| crystal | functional | remark | binding energy of the free neutral atom to the sheet (positive if bound) [eV] |
|---|---|---|---|
| gold adatom on free-standing single-layer 1T-ZrSe2 | rev-vdW-DF2 | not checked against measurements | 1.89 |
| single Pd atom adsorbed on a suspended 2H-WSe2 monolayer | rev-vdW-DF2 | not checked against measurements | 1.97 |